We ran hybrid DFT (HSE06) on the point defect Ru(C) in cubic diamond (C) (charge -1, spin 1/2, about C3v symmetry, nucleus: C with 4 C at 1.52 to 1.55 Å, 3.8 Å from the atom with the most spin, mean of 3 alike) and found that its smallest-magnitude principal value of the ¹³C hyperfine tensor is 40.9 MHz, its principal ¹³C hyperfine coupling constant of intermediate magnitude is 41.2 MHz, its principal ¹³C hyperfine coupling constant of largest magnitude is 47.6 MHz and its part of the ¹³C hyperfine constant a_iso due to core-electron spin polarization is -1.33 MHz.
We ran hybrid DFT (HSE06) on the (C(Si)–Al(Si)) defect complex in 4H-SiC (4H polytype, charge 0, spin 1/2, on the quasi-cubic site of Si and the quasi-cubic site of Si, about C1 symmetry, nucleus: C with 1 C at 1.68 Å and 3 Si at 1.93 to 1.94 Å, 2.6 Å from the atom with the most spin) and found that its smallest-magnitude principal value of the ¹³C hyperfine tensor is 17.9 MHz, its principal ¹³C hyperfine coupling constant of intermediate magnitude is 18.1 MHz, its principal ¹³C hyperfine coupling constant of largest magnitude is 36.5 MHz and its part of the ¹³C hyperfine constant a_iso due to core-electron spin polarization is -6.39 MHz.